Crystal & Symmetry & Case & Method & Remark & Result \\
\hline
orthorhombic Ta$_{2}$NbC$_{3}$ (tantalum niobium carbide) & Cmcm & (001) slab, t$_{film}$ = 8.9 Å & MACE-MPA-0 (machine-learned potential) & - & surface energy σ 1.80 J/m^2 \\
monoclinic Ta$_{2}$Nb$_{2}$As$_{5}$P$_{3}$ & Cm & neutral arsenic on the phosphorus site (next to 3 As, 2 Nb and 1 Ta), 36-atom simulation cell & MS0 & - & theoretical highest occupied to lowest unoccupied eigenvalue gap 0.000 eV \\
tetragonal Zr-Cu compound Zr$_{4}$Cu$_{3}$ & I4/mmm & - & DFT (PBEsol) & without LO-TO splitting & maximum zone-center phonon frequency (no LO-TO splitting) 221 cm⁻¹ \\
tetragonal Ta-Rh-Co-Zn compound TaRhCoZn & I$\bar{4}$m2 & - & HSE06 hybrid DFT & - & theoretical band gap E$_{g}$ 0.00 eV \\
orthorhombic CuFe$_{2}$Ge$_{2}$ (copper iron germanide) & Pmma & neutral copper monovacancy, 30-atom simulation cell & DFT (PBEsol) & doubtful & avg. 1NN radial relaxation around the defect (+ outward, − inward) -0.038 Å; largest displacement of a host atom 0.091 Å \\
orthorhombic V-Cu-Al compound VCu$_{5}$Al$_{2}$ & Pmmm & neutral copper on the vanadium site, 32-atom simulation cell & HSE12 & - & average DOS within approximately ±0.4 eV of the Fermi level 0.195 states/eV per atom; spin polarization near the Fermi level -7.39 %; maximum site-projected spin moment 2.498 μ_B \\
Mn2Pd3Ag6 & C2/m & - & DFT (PBEsol) & - & net spin moment 0.78 μB/atom \\
orthorhombic SrThBr$_{6}$ (strontium thorium bromide) & Pmma & atomically thin sheet, thickness of 2 layers & HLE17 & - & CBM depth below vacuum 6.71 eV \\